Calculated properties

Calculations on the (11-20) surface of GaAlN2 (P3m1) (7.9 Å film) with DFT (PBEsol) yield an electron affinity of 3.6 eV.